Computed values

crystal & space group & case & method & remark & result \\
\hline
clean tungsten (110) surface & - & reaction [C2H5O]* + Ru(EtCp)2 → EtCp* + [C2H5O]Ru(EtCp) (Ru(EtCp)2 = bis(ethylcyclopentadienyl)ruthenium) at a full inhibitor layer of ethanol (bound by EtOH → C2H5O* + ½ H2; 6.7 per nm²), A = 1.48 nm², P = 10 Pa & transition-state theory on r2SCAN+rVV10 & not checked against measurements; an inhibitor lifts off the surface, over an unknown barrier; from a constrained structure, not a true saddle; with estimated vibrations & log10 of the pre-exponential factor for the reaction from the adsorbed state in s⁻¹ at 250 °C 12.6; lg(k/s⁻¹) for the reaction starting from the adsorbed state, 250 °C -35.8 \\
amorphous In-Ga mixed oxide with a molar In-to-Ga ratio of 1:1 & - & O atom (bonded to 2 In and 1 Ga; 3.23 Å from the defect) at interstitial H (charge +1; as a hydroxyl; nearest metals Ga at 2.4 Å, In at 2.7 Å, In at 2.8 Å, Ga at 3.1 Å and Ga at 3.3 Å) & DFT (r2SCAN) & not checked against measurements; a learned potential made the glass; without the cell's charged background, about 0.2 eV higher per unit of positive charge; with the core hole its sign may differ & O 1s binding energy shift without final-state effects, relative to the O average in the defect-free film -0.57 eV; ΔE$_{B}$(O 1s, initial state) with respect to the same site in the defect-free cell 0.05 eV \\
a-InGaZnO$_{4}$ cooled at a rate of 270 × 10¹² K/s & - & O atom (bonded to 1 In and 2 Ga; 2.74 Å from the defect) at interstitial H (charge -1; as H on metal; nearest metals Ga at 1.6 Å, Ga at 2.3 Å, In at 2.5 Å, Ga at 3.0 Å and Ga at 3.2 Å) & DFT (r2SCAN) & not checked against measurements; a learned potential made the glass; usually not the lowest form at this charge; without the cell's charged background, about 0.2 eV higher per unit of positive charge; with the core hole its sign may differ & O 1s binding energy shift without final-state effects, relative to the O average in the defect-free film 0.41 eV; ΔE$_{B}$(O 1s, initial state) with respect to the same site in the defect-free cell -0.51 eV \\
OH-terminated amorphous SiO$_{2}$ (4.1 OH nm⁻²) & - & reaction OH* + CF3COOH → O2CCF3* + H2O, A = 1.45 nm², P = 10 Pa & transition-state theory on ωB97M-V//r2SCAN+rVV10 & r2SCAN+rVV10 missed its lab check on sticking probabilities; one patch of a glass that a learned potential made; the slab has a lower form & k$_{B}$ T² d ln k/dT for the reaction from the adsorbed state at 250 °C 1.13 eV; lg(k/s⁻¹) for the reaction starting from the adsorbed state, 250 °C 0.7; common logarithm of the rate coefficient for the reverse process (per second) at 250 °C 4.4; log10 of the reaction probability per impingement at T = 250 °C -8.6 \\
V$_{2}$N & P-31m & Cu at the N position ($\mathrm{Cu_{N}}$), lowest-energy inequivalent site, rich limits bounded by the elemental phases or spontaneous vacancy formation, competing compounds not considered & optB86b-vdW on r2SCAN geometries & not checked against measurements & solution energy of Cu under V-rich conditions, relative to bulk Cu 3.60 eV; solution energy of Cu under N-rich conditions, relative to bulk Cu 6.89 eV \\
clean molybdenum (110) surface & - & reaction MoO2Cl2 → MoOCl* + O* + Cl* (in which further bonds part too), 1.12 nm² supercell & RPBE//r2SCAN+rVV10 & r2SCAN+rVV10 missed its lab check on barriers; a higher saddle may lie on the way; a lower path may exist; a structure isn't fully relaxed; other bonds change too & apparent activation energy relative to the separated reactants -2.64 eV; largest E$_{a}$ from a path minimum 0.03 eV \\
gas-phase reaction WF6 + HOSiH2OSiH2OH → W(OSiH2OSiH2OH)F5 + HF & - & second reactant: a molecular model of a pair of neighbouring silanols; surface modeled: silica & transition-state theory with Eckart tunneling on PW6B95-D3(BJ)//ωB97X-D3(BJ) & not checked against measurements; a proton relay through the neighboring OH wasn't searched, and can be far lower & log10(k$_{∞}$/cm³ molecule⁻¹ s⁻¹) at 100 °C -22.3; log10(k$_{∞}$/cm³ molecule⁻¹ s⁻¹) at 200 °C -20.9; log10(k$_{∞}$/cm³ molecule⁻¹ s⁻¹) at 300 °C -19.9; log10(k$_{∞}$/cm³ molecule⁻¹ s⁻¹) at 400 °C -19.3 \\
hydroxylated α-Al$_{2}$O$_{3}$(0001) (15.3 bridging OH/nm²) & - & Si atom (bonded to 3 Cl and Si) of intact adsorbed Si2Cl6, θ = 0.73 nm⁻² & r2SCAN on r2SCAN+rVV10 geometries & partly dissociated, with a bond stretched by over 18%; a bond of the surface opens & net Bader charge of the silicon atom in the ground state 2.01 e; Bader charge on Si in the core-hole state, including the charge of the hole 1.35 e; Bader electrons gained by the adsorbate upon core-hole creation (overestimates the charge transfer) 0.13 \\
SiMe3(NHSiMe3) adsorbed on bare Ge(100), with buckled dimers (p(2×2)) & - & associative (non-dissociative) adsorption at 0.78 nm⁻² & ωB97M-V//r2SCAN+rVV10 & the same calculation in r2SCAN+rVV10 missed its lab check & E$_{ads}$ (negative for stable adsorption) -1.02 eV \\
amorphous Si$_{3}$N$_{4}$ with 4.3 NH$_{2}$ and 4.3 NH per 100 Å² of surface & - & reaction N-H* + Ru(chd)(CO)3 → N-Ru(CO)3(chd·H)* (Ru(chd)(CO)3 = tricarbonyl(1,3-cyclohexadiene)ruthenium), A = 1.16 nm², P = 10 Pa & transition-state theory on optB88-vdW//r2SCAN+rVV10 & r2SCAN+rVV10 missed its lab check on sticking probabilities; a lower path may exist; its edge-sharing tetrahedra may be unusually reactive; one patch of a glass that a learned potential made; the product can fall back, so it assumes a further step that takes 1 s; the slab has a lower form; with estimated vibrations & log10 of the net rate per site in s⁻¹ at 150 °C, for this reaction in the absence of competing ones -18.0; log10 of the net rate per site in s⁻¹ at 250 °C, for this reaction in the absence of competing ones -17.1; log10 of the net rate per site in s⁻¹ at 350 °C, for this reaction in the absence of competing ones -16.6; log10 of the net rate per site in s⁻¹ at 450 °C, for this reaction in the absence of competing ones -16.2 \\
unsupported (-101) nanosheet comprising 8 cationic layers of m-ZrO$_{2}$ (P21/c) & - & H$_{2}$O uptake: 5 per 35 Å² per face & r2SCAN+rVV10 & not checked against measurements; some molecules are loosely bound and turn easily; sensitive to the arrangement of H & vacuum-level difference ΔE$_{vac}$ between the two sides (absolute value) 0.00 eV; ionisation potential shift relative to the clean slab (measured from the bulk valence band maximum, averaged over the two faces) -0.43 eV \\
H$_{i}$• bound to lattice oxygen at the (21-30) 180° domain boundary of wurtzite ZnO & - & IDB* inversion domain boundary, kinks every 2½ unit cells, wall step by motion of these kinks, defect charge +1, 1 defect per 89 Å² of wall & r2SCAN on r2SCAN+rVV10 geometries & not checked against measurements & barrier to domain-wall motion in the defect-free reference, same wall area 0.486 eV \\
TaReSi & P-62m & structure optimized with r2SCAN & r2SCAN + SOC & - & ballistic conductance per unit area across the (0001) plane 0.486 ×10¹⁵ S/m²; ballistic conductance per unit area across the (10-10) plane 0.342 ×10¹⁵ S/m²; ballistic conductance per unit area across the (11-20) plane 0.346 ×10¹⁵ S/m²; ballistic conductance per unit area across the (10-11) plane 0.477 ×10¹⁵ S/m² \\
polar orthorhombic (Pca21) HfO2 with Mn on 6.25% of the cation sites and compensating vacancies on 3.12% of the O sites & - & stress-free, one quasi-random Hf30Mn2O62 cell, single domain, axis 1 the long one and 3 along the polarization as counted from fluorite & DFT (LDA) & not checked against measurements & d$_{33}$ -2.1 pm/V; d$_{31}$ -1.3 pm/V; d$_{32}$ -2.2 pm/V; d$_{15}$ -1.6 pm/V; d$_{24}$ 7.4 pm/V; piezoelectric strain coefficient d33,f of a laterally clamped film, along c -3.34 pm/V \\
a (100) superlattice of rutile TiO2 and GeO2 & - & 2 and 2 cation planes in turn, stress-free, space group Pmn21, the ideal rutile cell's axes & r2SCAN+rVV10 & not checked against measurements; undoped rutile TiO2 comes out much too soft & avg. Ti polar shift ∥ a 0.000 Å; site-averaged Ti polar displacement δ$_{b}$ 0.030 Å; mean Ti polar displacement along the c axis 0.000 Å; ionic polarization calculated from formal charges 5.3 μC/cm² \\
OH-terminated amorphous HfO$_{2}$ (6.7 OH nm⁻²) & - & HfI4 adsorbed on a full inhibitor layer of (dimethylamino)trimethylsilane (bound by SiMe3(NMe2) + H* → SiC3H9* + C2H7N; 2.5 per nm²), less one molecule per cell,, 1.19 nm² supercell & optB88-vdW//r2SCAN+rVV10 & not checked against measurements; includes a rearrangement of the surface; it binds more strongly between the inhibitors; one patch of a glass that a learned potential made & molecular E$_{ads}$, negative for exothermic adsorption -1.26 eV \\
loss of one F atom from adsorbed Al(CH$_{3}$)$_{3}$F to the Al/Ir-terminated IrAl(110) surface, leaving Al(CH$_{3}$)$_{3}$* and F* & - & - & harmonic transition-state theory on RPBE//rev-vdW-DF2 & - & lg(k$_{fwd}$/s⁻¹) at 200 °C -3.2; lg(k$_{fwd}$/s⁻¹) at 300 °C -0.3; lg(k$_{fwd}$/s⁻¹) at 400 °C 1.8 \\
nonpolar orthorhombic Pbcn HfO$_{2}$ co-doped with 3.12 cat.% Gd and 3.12 cat.% Sc and charge-compensated by vacancies on 1.56% of the oxygen sites & - & 0 GPa, Hf$_{30}$GdScO$_{63}$ quasirandom supercell, single configuration & HSE06 on r2SCAN+rVV10 geometries & not checked against measurements & total energy relative to the ferroelectric orthorhombic phase (Pca21) 23.8 meV per formula unit \\
Al$_{2}$O$_{3}$ on SiO$_{2}$/Si(001) & - & O atom (bonded to 3 Al at 1.76 to 1.98 Å; 4.8 Å into the amorphous Al2O3 from the SiO2/Al2O3 interface nearest the channel's lower face) in a stack & HSE06 ΔSCF & atoms' shifts narrowly missed their lab check; one small model of the interface; includes this model's interface dipole & O 1s photoelectron peak shift in binding energy, zeroed at the mean line within the amorphous SiO$_{2}$ film on the channel's upper side -0.08 eV \\
3C-SiC (F-43m) with B on 3.7% of the C sites (1.8×10²¹ cm⁻³) & - & periodic array of neutral dopants, at the undoped r2SCAN lattice & DFT (r2SCAN) & not checked against measurements & mean linear strain ε$_{lin}$ if the fixed-cell constraint were released 0.289 %; dopant lattice expansion coefficient β = (Δa/a)/N 1.61 Å³; theoretical band gap change due to dopant-induced lattice strain alone 0.006 eV \\
GaN & - & N vacancy complexed with Si at the Ga position (VN–SiGa), spin magnetic moments of 0 and 1 μB in charge states +2 and +1, respectively & HISS & the pair isn't bound at some charges; such values missed their lab check & vertical emission energy for radiative electron capture at charge state +2 0.59 eV; vertical optical transition energy for electron ionization at q = +1 2.05 eV; vertical luminescence energy for valence-band hole capture, initial defect charge +1 2.01 eV; vertical photoionization energy for hole emission from charge state +2 3.47 eV \\
Mo$_{3}$Al & Pm-3n & V_Mo–Cl complex, Cl coordinated by 3 Al and 6 Mo & DFT (r2SCAN) & not checked against measurements & interstitial Cl–vacancy binding energy without zero-point correction (positive = attractive) 5.89 eV; E$_{b}$ of interstitial Cl to the vacancy (with ZPE, E$_{b}$ > 0 for attraction) 5.91 eV \\
neutral H atom interacting with a neutral Rb atom in vacuum & - & lowest electronic state found, interaction energy divided by the bare nuclear Coulomb repulsion & scalar-relativistic r2SCAN & not checked against measurements & screening function φ(2 Å) -0.00552 \\
wurtzite GaN containing 8.33 at.% indium relative to total cations & - & 0 GPa, Ga$_{44}$In$_{4}$N$_{48}$ quasirandom supercell, single configuration & r2SCAN+rVV10 & - & average Z*$_{Born}$(Ga) for directions perpendicular to c 2.65 e; average Born effective charge of Ga along the c axis 2.78 e; average Z*$_{Born}$(In) for directions perpendicular to c 2.75 e; average Born effective charge of In along the c axis 2.91 e; average Z*$_{Born}$(N) for directions perpendicular to c -2.66 e; average Born effective charge of N along the c axis -2.79 e \\
gaseous ZnEt(OEt) & - & name: ethoxo(ethyl)zinc & binary-encounter-Bethe (BEB) theory on Hartree-Fock orbitals with an ωB97M-V threshold & not checked against measurements & 10 eV total electron ionisation (EI) cross-section 0.121 Å²; 12 eV total electron ionisation (EI) cross-section 0.571 Å²; 15 eV total electron ionisation (EI) cross-section 1.76 Å²; 20 eV total electron ionisation (EI) cross-section 4.85 Å²; 30 eV total electron ionisation (EI) cross-section 9.61 Å²; 50 eV total electron ionisation (EI) cross-section 13.9 Å² \\
Fe(OH)$_{2}$⁺ + O dissociation pathway of isolated FeO(OH)$_{2}$⁺ & - & - & ωB97M-V//ωB97X-D3(BJ) & not checked against measurements; the double hybrid and the other functionals disagree; a ground state's spin is unsure; spin-contaminated & dissociation energy D_0 1.46 eV \\
HfZrO$_{4}$ & Pc & La at the Hf position (LaHf), polar orthorhombic phase, Hf and Zr in alternate (001) planes, charge 0, spin 1/2, about C1 symmetry, nucleus: Zr with 7 O at 2.03 to 2.27 Å, 2.27 Å from the atom with the most spin & PBEsol on HSE06 geometries & a lower, rearranged state exists; the defect's images may have set the spin's place; the isotropic part is numerically unsure by about 3 MHz; the isotropic part lacks core polarization & isotropic ⁹¹Zr HFCC 4.13 MHz \\
polar orthorhombic (space group No. 29) HfO$_{2}$ co-substituted with La (3.12% of cation sites) and Gd (3.12% of cation sites) plus compensating O-site vacancies (1.56% of O sites) & - & unstressed, one Hf$_{30}$LaGdO$_{63}$ special quasi-random structure, single-domain, long axis labelled 1, positive 3 along the polarization relative to the fluorite parent phase & DFT (LDA) & not checked against measurements & C$_{11}$ 403 GPa; C$_{22}$ 382 GPa; C$_{33}$ 375 GPa; C$_{23}$ 128 GPa; C$_{13}$ 129 GPa; C$_{12}$ 161 GPa \\
ZrO$_{2}$:Y,Nb (12.5 and 12.5 cat%, respectively) in the monoclinic P21/c phase & - & 0 GPa, Zr$_{24}$Y$_{4}$Nb$_{4}$O$_{64}$ quasirandom supercell, single configuration & DFT (PBEsol) & not checked against measurements & pseudocubic short-axis length 5.138 Å; middle pseudocubic lattice parameter 5.225 Å; longest pseudocubic lattice parameter 5.303 Å \\
SrZn$_{5}$ & P6/mmm & structure optimized with r2SCAN & DFT (r2SCAN) & - & ρλ along the a axis at constant λ 13.3 ×10⁻¹⁶ Ω m²; ρ₀λ product along c (constant mean free path approximation) 10.9 ×10⁻¹⁶ Ω m²; resistivity scaling figure of merit ρλ (constant-λ approximation, from orientation-averaged σ) 12.4 ×10⁻¹⁶ Ω m² \\
TiIr & P4/mmm & structure optimized with r2SCAN & PBEsol + Boltzmann transport with a constant mean free path & the same calculation in r2SCAN missed its lab check; the lattice has imaginary phonons at 295 K in one or more functionals; the mean Hall coefficient's sign depends on the scattering that is assumed & ordinary R$_{H}$ (B ∥ a, B → 0, 295 K) 0.070 ×10⁻¹⁰ m³/C; normal Hall coefficient at 295 K in a weak magnetic field parallel to c (negative for n-type conduction) -0.911 ×10⁻¹⁰ m³/C; directional mean of the ordinary Hall coefficient for ω$_{cτ}$ ≪ 1 at 295 K (R$_{H}$ < 0 for electrons) -0.257 ×10⁻¹⁰ m³/C \\
CN* on Ni/Si-terminated NiSi(111) & - & surface cell area 1.16 nm² & rev-vdW-DF2 & - & work function of the adsorbate-covered surface at 6.0 per nm² 7.09 eV; q$_{Bader}$ per adsorbate (average, 6.0 nm⁻²) -1.29 e; work function of the adsorbate-covered surface at 6.9 per nm² 7.42 eV; q$_{Bader}$ per adsorbate (average, 6.9 nm⁻²) -1.19 e \\